{"compound": "Y3Rh2Ag", "space_group": "P4/mmm, No. 123", "system": "(101) surface plane, 9.7 Å thick layer", "method": "r²SCAN", "average nearest-neighbour interatomic distance [Å]": 2.837, "distance between the top and bottom atomic planes of the slab [Å]": 8.358, "minimum interatomic distance [Å]": 2.677}
{"compound": "Co4Pt2Cu", "space_group": "R-3m, No. 166", "system": "(11-20) surface plane, 3.9 Å thick layer", "method": "PBEsol", "average nearest-neighbour interatomic distance [Å]": 2.370, "distance between the top and bottom atomic planes of the slab [Å]": 2.710, "minimum interatomic distance [Å]": 2.182}